When trigonal Co₃Pt₂Si₄ [P3m1] is calculated with PET-OMat-S (machine-learned potential), the G_VRH is 24.16 GPa, the isotropic Young's modulus in the Voigt–Reuss–Hill (VRH) scheme is 69.22 GPa, the C11 is 200.1 GPa, the C12 is 159.8 GPa, the C13 is 156.7 GPa and the C33 is 194.7 GPa.

We ran HSE06 on trigonal Cu₂CdBaP₂ [P3̄m1] (with the lattice vectors of BaMgCu₂P₂) and found that its computed band-gap energy is 0.00 eV.

When D019 GaFe₃ ((0001)-plane biaxial strain: -3%) is calculated with CHGNet 0.3.0 (machine-learned potential), the total energy per atom referenced to zero strain is 13.58 meV atom⁻¹ and the mean in-plane stress σ_∥ (positive = tensile) is -6.526 GPa.

We ran MS1 on orthorhombic Zr₂BP [Cmcm] and found that its density of states within about 0.2 eV of the Fermi energy is 0.332 states/eV per atom.

When orthorhombic CoMn₂Si₃ [Cmmm] is calculated with PET-OMat-S (machine-learned potential) (remark: not the ground state), the ΔE_f is -0.30 eV/atom.

When CoPt3Ni3 [Imm2] is calculated with PET-OMat-S (machine-learned potential), the K_0 is 207 GPa.

We ran LDA on monoclinic Pd₃PtGe₄ [Pm] (applied [100]–[010] shear of +2.25%) and found that its density of states within about 0.2 eV of the Fermi energy is 0.272 states/eV per atom.

We ran r²SCAN on orthorhombic Al₂PtRu [Cmcm] and found that its density of states within about 0.4 eV of the Fermi energy is 0.297 states/eV per atom and its energy relative to the P4/mmm ordering with 67% unlike pairs is 40.62 meV atom⁻¹.

We ran DD-r²SCANH on TlAsH4 [C2] and found that its computed band-gap energy is 1.23 eV.

We ran r²SCAN on cubic SnMn₃ [Pm3̄m] (remark: not the ground state) and found that its density ρ is 7.057 g/cm3, its average nearest-neighbor distance ⟨d_NN⟩ is 2.868 Å, its cell parameter a is 4.056 Å and its Sn-site bond length averaged over the 12 nearest neighbours is 2.868 Å.

When monoclinic AuPTe [Cm] (+2.4% uniaxial deformation along [010]) is calculated with r²SCAN (remark: doubtful: it relaxed to a cell whose proportions differ from the given one's by over 8%), the cell volume per atom is 24.6 Å^3/atom.

When tetragonal NaCsPo [P4/nmm] is calculated with Hartree-Fock, the median photon energy of the optical transitions is 10.36 eV.

We ran r²SCAN on orthorhombic Ni₄Zr₃Ge₂Si₂ [Immm] ((010) in-plane biaxial strain of +3%, no out-of-plane cell relaxation) and found that its density of states within about 0.4 eV of the Fermi energy is 0.405 states/eV per atom, its total energy per atom referenced to zero strain is 31.23 meV atom⁻¹ and its mean in-plane stress σ_∥ (positive = tensile) is 10.57 GPa.

When Pd2AgSb [P4/mmm] is calculated with BLYP, the K_0 is 91 GPa.

When RuCo [Pmma] is calculated with r²SCAN, the magnetic moment is 0.75 μ_B/atom.

When tetragonal Al₃CoPt₂ [P4/mmm] is calculated with r²SCAN, the C33 is 254.2 GPa, the C44 is 94.55 GPa, the Poisson's ratio (Voigt–Reuss–Hill average) is 0.333, the v_L (polycrystal) is 5.296 km s⁻¹, the isotropic aggregate V_S is 2.650 km s⁻¹ and the Θ_D (elastic) is 373.4 K.